{"formula": "CaMoN3", "sg": "C2/m", "xc": "r2SCAN", "D_calc [g/cc]": 4.23, "formation energy with respect to competing phases [meV atom⁻¹]": 115, "E_coh per atom [eV/atom]": 5.17}
{"formula": "V2Cu", "sg": "Immm", "case": "non-spin-polarized", "xc": "r2SCAN", "average volume per atom [Å³ per atom]": 12.9}
{"formula": "Nb3Ga2", "sg": "P4/mbm", "xc": "r2SCAN", "total magnetic moment per atom [μB/atom]": 0.00}
{"formula": "Sc2Mo", "sg": "C2/m", "xc": "r2SCAN", "signed spin polarisation of the current (majority +, minority −) [%]": 0.00, "lowest intraband plasma frequency over all polarization directions [eV]": 2.18, "largest principal plasma frequency [eV]": 2.70, "ρ0λ [10⁻¹⁶ Ω m²]": 21.5, "resistivity × electron MFP, best axis [10⁻¹⁶ Ω m²]": 18.3, "(ρλ)_max (worst axis) [10⁻¹⁶ Ω m²]": 27.1}
{"formula": "AgIn5Se4S4", "sg": "P-42m", "xc": "r2SCAN+rVV10", "highest AO figure of merit for longitudinal acoustic waves [10⁻¹⁵ s³/kg]": 61.86, "maximum n⁷p²/(ρv) for Brillouin scattering [10⁻⁹ m² s/kg]": 1264, "orientation-averaged dn/dp [10⁻³ per GPa]": 31.30, "stress-optical constant C_max [per TPa]": 45.84}
{"formula": "Mg2Al2Te2Se3", "sg": "P-3m1", "xc": "PBEsol, with the gap widened to HSE06's", "high-frequency dielectric constant with the band gap corrected to the HSE06 value": 6.3, "static relative permittivity εr with the bandgap opened to match HSE06": 12.3}
{"formula": "KHgI3", "sg": "Pna21", "xc": "r2SCAN+rVV10", "D_calc [g/cc]": 5.08, "formation energy with respect to competing phases [meV atom⁻¹]": 1, "E_coh per atom [eV/atom]": 2.08}
{"formula": "BiCu3Se4", "sg": "I-42m", "xc": "r2SCAN+rVV10", "phonon mean free path at which the normalized cumulative κL reaches 0.5 (BTE with r2SCAN, T = 300 K) [nm]": 24.1, "r2SCAN BTE 4ph share of heat-carrying phonon scattering at room temperature [%]": 13.0}